DFT results

With DFT (r2SCAN), we obtain for the (101̄1) facet of MoSi₂ in P6₂22, #180 (C40 structure, 17.0 Å slab, relaxed in the 1×1 cell, a cut that shares one atomic plane's atoms between the two sides, with Si outermost on both sides, for the Si atom 0.51 Å below the outermost atom) (remark: r2SCAN probably overstates the clean faces' magnetism; treated as a metal, though r2SCAN gives it a small gap) an outward displacement from the ideal bulk position of -0.03 Å, an in-plane displacement from the bulk position of 0.06 Å, a partial charge from Bader analysis of -0.16 e and a minimum Si-Si distance of 2.496 Å. With DFT (r2SCAN), we obtain for the (100) facet of InP in F4̄3m, #216 (20.7 Å slab cleaved between layers 1.48 Å apart to expose P and In on opposite faces, positions optimized in the 1×1 cell, phosphorus lying 1.32 Å below the highest atom of the indium face) (remark: the clean faces are a reconstruction, which may need heat to form; may depend on the slab's thickness) an outward displacement from the ideal bulk position of 0.06 Å, an in-plane displacement from the bulk position of 0.01 Å, a partial charge from Bader analysis of -0.97 e, a minimum P-In distance of 2.582 Å and an atomic moment μat of 0.06 μ_B. With DFT-PBEsol, we obtain for the step edge parallel to [01̄1] (vicinal tilt toward (100)) between (211) terraces of W in Im3̄m, #229 (8-fold coordinated W atom (neighbors within 3.28 Å) on the stepped (311) surface with 7.3 Å wide terraces and unreconstructed single-layer steps) a displacement u⊥ from the bulk lattice site (normal to the vicinal plane, positive outwards) of -0.16 Å, an average bond length change relative to bulk of -2.9 % and an occupied d-band center relative to the Fermi level of -2.27 eV. Calculations on the (210) facet of LiF in Fm3̄m, #225 (16.1 Å thick slab, relaxed (1×1) surface cell, cleaved between planes 0.89 Å apart, both surfaces terminated by Li and F, Li atom 0.11 Å below the topmost atom) with DFT (r2SCAN) yield an outward displacement from the ideal bulk position of -0.09 Å, an in-plane displacement from the bulk position of 0.17 Å, a partial charge from Bader analysis of 0.92 e and a minimum Li-F distance of 1.834 Å. With DFT (r2SCAN), we obtain for the (10-10) surface of Pd2Si in P-62m (Fe2P-type structure, 16.8 Å slab, relaxed in the 1×1 cell, cut between atomic planes 1.49 Å apart, with Pd and Si outermost on one side and Pd on the other, on the side cut with Pd outermost, for the Pd atom 1.60 Å below the outermost atom) (remark: may depend on the slab's thickness; the slab may have begun to change phase, so it may depend on the thickness) an outward displacement from the ideal bulk position of 0.00 Å, an in-plane displacement from the bulk position of 0.32 Å, a partial charge from Bader analysis of -0.60 e and a minimum Pd-Si distance of 2.401 Å. Calculations on a kink in the step along [011] on the (100) surface of Ir in Fm-3m (unreconstructed, from the vicinal (29 -5 3) surface with kinks 10.8 Å apart and terraces 9.8 Å wide, for the Ir atom with 9 neighbours within 3.25 Å) with DFT-PBEsol yield a displacement u⊥ from the bulk lattice site (normal to the vicinal plane, positive outwards) of 0.00 Å, an average bond length change relative to bulk of -0.7 % and an occupied d-band center relative to the Fermi level of -3.16 eV. With DFT (r2SCAN), we obtain for the (101) facet of TiSi in Pnma, #62 (FeB structure type (b < c < a), 15.8 Å thick slab, (1×1) relaxation cell, cut at a 0.38 Å interlayer gap, symmetric Ti termination, Si site at a depth of 1.06 Å below the outermost atom) (remark: r2SCAN probably overstates the clean faces' magnetism) an outward displacement from the ideal bulk position of 0.14 Å, an in-plane displacement from the bulk position of 0.28 Å, a partial charge from Bader analysis of -0.67 e and a minimum Si-Si distance of 2.376 Å. With DFT-PBEsol, we obtain for the step running along the [0001] direction on the (101̄0) facet of Co in P6₃/mmc, #194 ((31̄2̄0) vicinal slab, no reconstruction, step height 1 layer, terrace width 6.1 Å, short first interlayer spacing on the terrace, second-lowest-energy step-edge termination (PBEsol), minimum coordination number 5 at Co, evaluated at the Co site of coordination number 11 within 2.92 Å) a displacement u⊥ from the bulk lattice site (normal to the vicinal plane, positive outwards) of 0.07 Å, an average bond length change relative to bulk of 0.2 %, an occupied d-band center relative to the Fermi level of -2.20 eV and an atomic moment μat of 1.67 μ_B. With DFT-PBEsol, we obtain for a kink in the B step (close-packed, with a triangular microfacet) on the (111) surface of Pt in Fm-3m (unreconstructed, from the vicinal (9 11 5) surface with kinks 6.9 Å apart and terraces 8.0 Å wide, for the Pt atom with 8 neighbours within 3.32 Å) a displacement u⊥ from the bulk lattice site (normal to the vicinal plane, positive outwards) of -0.11 Å, an average bond length change relative to bulk of -1.4 % and an occupied d-band center relative to the Fermi level of -2.74 eV. Calculations on the step running along the [001] direction on the (110) facet of Rh in Fm3̄m, #225 (9-fold coordinated Rh atom (neighbors within 3.20 Å) on the stepped (320) surface with 6.7 Å wide terraces and unreconstructed single-layer steps) with DFT-PBEsol yield a displacement u⊥ from the bulk lattice site (normal to the vicinal plane, positive outwards) of -0.04 Å, an average bond length change relative to bulk of -0.9 % and an occupied d-band center relative to the Fermi level of -2.62 eV. Calculations on the (001) facet of Al₂Cu in I4/mcm, #140 (C16 structure, 16.8 Å slab, relaxed in the 1×1 cell, cut between atomic planes 1.20 Å apart, with Cu outermost on one side and Al on the other, on the side cut with Cu outermost, for the Al atom 1.20 Å below the outermost atom) with DFT (r2SCAN) yield an outward displacement from the ideal bulk position of 0.21 Å, an in-plane displacement from the bulk position of 0.84 Å, a partial charge from Bader analysis of 1.13 e and a minimum Al-Cu distance of 2.398 Å. With DFT (r2SCAN), we obtain for the (101̄0) facet of Al₃Ni₂ in P3̄m1, #164 (D5_13-type, asymmetric 17.3 Å slab (1×1, relaxed), Al termination opposite Ni/Al termination, 1.16 Å interlayer gap at the cut, Ni/Al-terminated side, Al site 0.93 Å beneath the outermost atom) an outward displacement from the ideal bulk position of 0.07 Å, an in-plane displacement from the bulk position of 0.03 Å, a partial charge from Bader analysis of 1.73 e and a minimum Al-Ni distance of 2.395 Å.